DFT results

| formula | case | theory | remark | σ_xx of the identically strained bulk (x ∥ 2.89 Å in-plane lattice vector, tensile > 0) [GPa] | σ_yy of the identically strained bulk (in-plane y ⊥ 2.89 Å lattice vector, tensile > 0) [GPa] | bulk shear stress magnitude τ at the same strain (in-plane, along the 2.89 Å cell edge) [GPa] | surface excess stress parallel to the cell edge of length 2.89 Å (positive values indicate tension) [N/m] | surface stress τ transverse to the 2.89 Å unit-cell edge (τ > 0 tensile) [N/m] | unsigned shear surface stress along the cell's 2.89 Å side [N/m] |
|---|---|---|---|---|---|---|---|---|---|
| 6-cation-layer rutile (P42/mnm) TiO2(100) slab in vacuum | at -2% biaxial strain, bare | r²SCAN+rVV10 | not checked against measurements | -9.62 | -3.49 | 0.14 | 2.00 | -1.00 | 0.07 |